At the r2SCAN level, an In atom (bonded to 4 O; to 5 O without the defect; 2.05 Å from the defect) at an O vacancy (charge 0; the missing O was bonded to 3 In; nearest metals In at 1.7 Å, In at 2.1 Å, In at 2.1 Å, In at 3.1 Å and In at 3.6 Å) in a-InGaZnO (In:Ga:Zn = 10:1:1) (remark: not checked against measurements; a learned potential made the glass; with the core hole its sign may differ) shows an initial-state In 1s core-level binding energy shift relative to the In average in the defect-free film of 0.27 eV and an In 1s binding energy shift without final-state effects, relative to the same atom in the absence of the defect of 0.55 eV. According to r2SCAN, an In atom (bonded to 4 O; to 5 O without the defect; 2.59 Å from the defect) at interstitial H (charge -1; as a hydroxyl; nearest metals Zn at 2.5 Å, Zn at 2.5 Å, Zn at 2.6 Å, In at 2.6 Å and In at 2.6 Å) in amorphous In-Zn-O with In:Zn = 1:1 (remark: not checked against measurements; a learned potential made the glass; metals trap two of the electrons, and in HSE06 such forms are almost never as stable as charge +1; without the cell's charged background, about 0.2 eV higher per unit of positive charge; with the core hole its sign may differ) has an initial-state In 1s core-level binding energy shift relative to the In average in the defect-free film of -0.22 eV and an In 1s binding energy shift without final-state effects, relative to the same atom in the absence of the defect of 0.24 eV. According to r2SCAN, an In atom (bonded to 5 O; 2.87 Å from the defect) at interstitial H (charge +1; as a hydroxyl; nearest metals Zn at 2.4 Å, Zn at 2.4 Å, Ga at 2.7 Å, In at 2.9 Å and Zn at 3.4 Å) in low-density amorphous InGaZnO₄ (4.75 g/cm³) (remark: not checked against measurements; a learned potential made the glass; without the cell's charged background, about 0.2 eV higher per unit of positive charge; with the core hole its sign may differ) has an initial-state In 1s core-level binding energy shift relative to the In average in the defect-free film of 0.38 eV and an In 1s binding energy shift without final-state effects, relative to the same atom in the absence of the defect of 0.31 eV. At the r2SCAN level, an In atom (bonded to 5 O; 3.86 Å from the defect) at interstitial H (charge +1; as a hydroxyl; nearest metals Zn at 2.3 Å, Zn at 2.4 Å, Zn at 2.4 Å, In at 2.5 Å and Zn at 2.6 Å) in a-InGaZnO (In:Ga:Zn = 1:1:4) (remark: not checked against measurements; a learned potential made the glass; includes a lasting rearrangement of the glass; without the cell's charged background, about 0.2 eV higher per unit of positive charge; with the core hole its sign may differ) shows an initial-state In 1s core-level binding energy shift relative to the In average in the defect-free film of 0.13 eV and an In 1s binding energy shift without final-state effects, relative to the same atom in the absence of the defect of -0.04 eV. According to r2SCAN, an In atom (neighbours O at 2.03, 2.12, 2.13, 2.23 and 2.29 Å; nearest metal Ga at 3.09 Å; 2.73 Å from the defect) at interstitial H (charge +1; as a hydroxyl; nearest metals Ga at 2.4 Å, In at 2.7 Å, In at 2.8 Å, Ga at 3.1 Å and Ga at 3.3 Å) in amorphous In-Ga-O with In:Ga = 1:1 (remark: not checked against measurements; a learned potential made the glass; without the cell's charged background, about 0.2 eV higher per unit of positive charge; with the core hole its sign may differ) has an initial-state In 1s core-level binding energy shift relative to the In average in the defect-free film of 0.26 eV and an In 1s binding energy shift without final-state effects, relative to the same atom in the absence of the defect of 0.46 eV. At the r2SCAN level, an In atom (neighbours O at 2.13, 2.19, 2.20 and 2.30 Å; H at 1.77 Å; nearest metal Ga at 2.92 Å; 1.77 Å from the defect) at an O vacancy holding one H (charge -1; as H on metal; the missing O was bonded to 2 In and 1 Zn; nearest metals In at 2.0 Å, Zn at 2.3 Å, In at 2.5 Å, Ga at 2.8 Å and Ga at 3.4 Å) in a-InGaZnO (In:Ga:Zn = 3:2:1) (remark: not checked against measurements; a learned potential made the glass; it may ionize in a larger cell; metals trap two of the electrons, and in HSE06 such forms are almost never as stable as charge +1; without the cell's charged background, about 0.2 eV higher per unit of positive charge; with the core hole its sign may differ) shows an initial-state In 1s core-level binding energy shift relative to the In average in the defect-free film of 0.81 eV and an In 1s binding energy shift without final-state effects, relative to the same atom in the absence of the defect of 0.31 eV. At the r2SCAN level, an In atom (bonded to 5 O; 3.18 Å from the defect) at an O vacancy (charge +2; the missing O was bonded to 2 In and 2 Zn; nearest metals Zn at 2.2 Å, Zn at 2.4 Å, In at 2.5 Å, In at 2.7 Å and Ga at 2.9 Å) in a-InGaZnO (In:Ga:Zn = 2:1:1) (remark: not checked against measurements; a learned potential made the glass; includes a lasting rearrangement of the glass; without the cell's charged background, about 0.2 eV higher per unit of positive charge; with the core hole its sign may differ) shows an initial-state In 1s core-level binding energy shift relative to the In average in the defect-free film of 0.49 eV and an In 1s binding energy shift without final-state effects, relative to the same atom in the absence of the defect of 0.27 eV. According to r2SCAN, an In atom (bonded to 5 O; 2.73 Å from the defect) at interstitial H (charge +1; as a hydroxyl; nearest metals Zn at 2.3 Å, Ga at 2.5 Å, In at 2.7 Å, Zn at 2.8 Å and Ga at 3.0 Å) in a-InGaZnO (In:Ga:Zn = 1:2:1) (remark: not checked against measurements; a learned potential made the glass; includes a lasting rearrangement of the glass; without the cell's charged background, about 0.2 eV higher per unit of positive charge; with the core hole its sign may differ) has an initial-state In 1s core-level binding energy shift relative to the In average in the defect-free film of 0.24 eV and an In 1s binding energy shift without final-state effects, relative to the same atom in the absence of the defect of -0.17 eV. At the r2SCAN level, an In atom (bonded to 6 O; 3.72 Å from the defect) at interstitial H (charge -1; as H on metal; nearest metals Zn at 1.7 Å, In at 2.3 Å, In at 2.4 Å, In at 2.5 Å and In at 3.0 Å) in a-InGaZnO (In:Ga:Zn = 4:1:1) (remark: not checked against measurements; a learned potential made the glass; usually not the lowest form at this charge; includes a lasting rearrangement of the glass; without the cell's charged background, about 0.2 eV higher per unit of positive charge; with the core hole its sign may differ) shows an initial-state In 1s core-level binding energy shift relative to the In average in the defect-free film of -0.22 eV and an In 1s binding energy shift without final-state effects, relative to the same atom in the absence of the defect of 0.06 eV. At the r2SCAN level, an In atom (bonded to 5 O; 3.45 Å from the defect) at interstitial H (charge -1; as H on metal; nearest metals Ga at 1.6 Å, Zn at 1.9 Å, Zn at 2.3 Å, In at 3.0 Å and Zn at 3.2 Å) in a-InGaZnO (In:Ga:Zn = 1:1:2) (remark: not checked against measurements; a learned potential made the glass; usually not the lowest form at this charge; includes a lasting rearrangement of the glass; without the cell's charged background, about 0.2 eV higher per unit of positive charge; with the core hole its sign may differ) shows an initial-state In 1s core-level binding energy shift relative to the In average in the defect-free film of -0.14 eV and an In 1s binding energy shift without final-state effects, relative to the same atom in the absence of the defect of -0.26 eV. According to r2SCAN, an In atom (bonded to 5 O; 2.62 Å from the defect) at interstitial H (charge -1; as a hydroxyl; nearest metals In at 2.5 Å, In at 2.5 Å, In at 2.6 Å, In at 2.8 Å and In at 2.8 Å) in amorphous In2O3 (remark: not checked against measurements; a learned potential made the glass; it may ionize in a larger cell; metals trap two of the electrons, and in HSE06 such forms are almost never as stable as charge +1; includes a lasting rearrangement of the glass; without the cell's charged background, about 0.2 eV higher per unit of positive charge; with the core hole its sign may differ) has an initial-state In 1s core-level binding energy shift relative to the In average in the defect-free film of 0.34 eV and an In 1s binding energy shift without final-state effects, relative to the same atom in the absence of the defect of -0.02 eV. At the r2SCAN level, an In atom (with a share of the trapped electrons; neighbours O at 2.10, 2.11 and 2.16 Å; nearest metal Zn at 2.65 Å; 2.86 Å from the defect) at interstitial H (charge -1; as a hydroxyl; nearest metals In at 2.6 Å, In at 2.8 Å, Zn at 2.8 Å, In at 2.9 Å and Zn at 3.0 Å) in a-InGaZnO (In:Ga:Zn = 4:2:3) (remark: not checked against measurements; a learned potential made the glass; it may ionize in a larger cell; metals trap two of the electrons, and in HSE06 such forms are almost never as stable as charge +1; without the cell's charged background, about 0.2 eV higher per unit of positive charge; with the core hole its sign may differ) shows an initial-state In 1s core-level binding energy shift relative to the In average in the defect-free film of -0.23 eV and an In 1s binding energy shift without final-state effects, relative to the same atom in the absence of the defect of -0.01 eV. At the r2SCAN level, an In atom (bonded to 4 O; to 5 O without the defect; 2.49 Å from the defect) at an O vacancy holding two H (charge +2; as one H on metal and a hydroxyl; the missing O was bonded to 3 In and 1 Ga; nearest metals Ga at 1.8 Å, In at 2.3 Å, In at 2.5 Å, In at 2.5 Å and Ga at 3.6 Å) in a-InGaZnO (In:Ga:Zn = 2:1:2) (remark: not checked against measurements; a learned potential made the glass; without the cell's charged background, about 0.2 eV higher per unit of positive charge; with the core hole its sign may differ) shows an initial-state In 1s core-level binding energy shift relative to the In average in the defect-free film of 0.46 eV and an In 1s binding energy shift without final-state effects, relative to the same atom in the absence of the defect of 0.38 eV. At the r2SCAN level, an In atom (bonded to 5 O; 3.99 Å from the defect) at interstitial H (charge -1; as a hydroxyl; nearest metals Zn at 2.5 Å, Ga at 2.5 Å, Zn at 2.5 Å, In at 2.6 Å and In at 2.8 Å) in a-InGaZnO (In:Ga:Zn = 3:1:1) (remark: not checked against measurements; a learned potential made the glass; it may ionize in a larger cell; metals trap two of the electrons, and in HSE06 such forms are almost never as stable as charge +1; includes a lasting rearrangement of the glass; without the cell's charged background, about 0.2 eV higher per unit of positive charge; with the core hole its sign may differ) shows an initial-state In 1s core-level binding energy shift relative to the In average in the defect-free film of 0.18 eV and an In 1s binding energy shift without final-state effects, relative to the same atom in the absence of the defect of 0.10 eV. According to r2SCAN, an In atom (bonded to 6 O and 1 H; to 6 O without the defect; 2.10 Å from the defect) at interstitial H (charge -1; as H on metal; nearest metals In at 1.8 Å, In at 2.1 Å, In at 2.7 Å, Zn at 3.1 Å and Zn at 3.4 Å) in amorphous In-Zn-O with In:Zn = 2:1 (remark: not checked against measurements; a learned potential made the glass; usually not the lowest form at this charge; without the cell's charged background, about 0.2 eV higher per unit of positive charge; with the core hole its sign may differ) has an initial-state In 1s core-level binding energy shift relative to the In average in the defect-free film of 0.42 eV and an In 1s binding energy shift without final-state effects, relative to the same atom in the absence of the defect of 0.03 eV. At the r2SCAN level, an In atom (bonded to 6 O; 3.98 Å from the defect) at an O vacancy (charge +2; the missing O was bonded to 1 In, 1 Ga and 2 Zn; nearest metals Zn at 2.3 Å, In at 2.7 Å, Zn at 2.7 Å, Ga at 2.9 Å and Ga at 3.3 Å) in a-InGaZnO (In:Ga:Zn = 3:1:2) (remark: not checked against measurements; a learned potential made the glass; without the cell's charged background, about 0.2 eV higher per unit of positive charge; with the core hole its sign may differ) shows an initial-state In 1s core-level binding energy shift relative to the In average in the defect-free film of -0.10 eV and an In 1s binding energy shift without final-state effects, relative to the same atom in the absence of the defect of 0.04 eV.